Simulation summary

Within r²SCAN, the (001) surface of MgScNi (space group Cmcm) (7.5 Å film) is found to have a density of states within about 0.2 eV of the Fermi energy of 0.865 states/eV per atom.

The (001) facet of Ti2Fe3Pt4 (space group C2/m) (15.3 Å thick film) was studied in PBEsol, where its density of states within about 0.2 eV of the Fermi energy equals 0.885 states/eV per atom, its spin polarization around the Fermi energy equals -23.23 % and its maximum spin magnetic moment on a single atom equals 2.997 μB.

Within r²SCAN, the (10-10) facet of TaMo5 (space group P-3m1) (15.5 Å thick film) (remark: doubtful) is found to have a density of states within about 0.2 eV of the Fermi energy of 0.644 states/eV per atom.

The (110) facet of Sc5Ni4Zn (space group P4/mmm) (8.9 Å thick film) was studied in HSE06, where its density of states within about 0.2 eV of the Fermi energy equals 0.534 states/eV per atom.